{"compound": "wurtzite GaN", "space_group": "P63mc", "system": "interstitial Rh, charge +1, spin 1, about C3v symmetry, nucleus: Ga with 4 N at 1.94 to 1.96 Å, 3.95 Å from the atom with the most spin, mean of 3 alike", "method": "DD-PBE0 on HSE06 geometries", "nuclear quadrupole coupling constant (NQCC) of gallium-69 [MHz]": 7.23, "spin density integrated over the atom's Voronoi cell [electrons]": 0.011}